First-principles data

4H-SiC (P63mc, No. 186), defect pair of substitutional As on the Si site and substitutional Sc on the Si site, in its lowest form at each charge
functional: DFT-HSE06
remark: not checked against measurements
P_min (q = 0), lowest principal value of the elastic dipole tensor Pij (P > 0 for expansion): 12.4 eV
intermediate principal elastic dipole component, charge 0 (sign convention: positive = expansive): 19.0 eV
maximum eigenvalue of the elastic dipole tensor Pij for q = 0 (positive = expansive): 19.0 eV

hexagonal La2O3, defect pair of substitutional Y on the La site and substitutional Zr on the La site, in its lowest form at each charge
functional: DFT-HSE06
remark: not checked against measurements
lowest principal value of the elastic dipole tensor for q = +1, EF = E_VBM (positive = expansive): -12.3 eV
intermediate principal value of the force dipole tensor (elastic dipole, positive for dilation of the crystal) in the +1 charge state, EF at the valence band top: -11.2 eV
maximum eigenvalue of the elastic dipole tensor Pij for q = +1 and EF = E_VBM (positive = expansive): -2.9 eV

wurtzite GaN (P63mc, No. 186), defect pair of substitutional Mn on the Ga site and substitutional Si on the Ga site, in its lowest form at each charge
functional: DD-r2SCAN
remark: not checked against measurements
P_min (q = 0), lowest principal value of the elastic dipole tensor Pij (P > 0 for expansion): -2.3 eV
intermediate principal elastic dipole component, charge 0 (sign convention: positive = expansive): -1.7 eV
maximum eigenvalue of the elastic dipole tensor Pij for q = 0 (positive = expansive): -0.2 eV

monoclinic HfO2 (P21/c), Ta on Hf's site next to Y on Hf's site, in its lowest form at each charge
functional: DD-r2SCAN
remark: the supercell may bias an open shell's anisotropy; not checked against measurements
lowest principal value of the elastic dipole tensor for q = +1, EF = E_VBM (positive = expansive): 2.6 eV
intermediate principal value of the force dipole tensor (elastic dipole, positive for dilation of the crystal) in the +1 charge state, EF at the valence band top: 5.0 eV
maximum eigenvalue of the elastic dipole tensor Pij for q = +1 and EF = E_VBM (positive = expansive): 6.8 eV